Calculated properties

According to r2SCAN+rVV10, Ba2Sr2Bi2O (I4/mmm) has a vibrational Helmholtz free energy at 50 K of 19 meV per atom, a vibrational Helmholtz free energy at 100 K of 11 meV per atom, a vibrational Helmholtz free energy at 200 K of -19 meV per atom, a vibrational Helmholtz free energy at 298 K of -60 meV per atom, a vibrational Helmholtz free energy at 600 K of -232 meV per atom and a vibrational Helmholtz free energy at 1000 K of -519 meV per atom.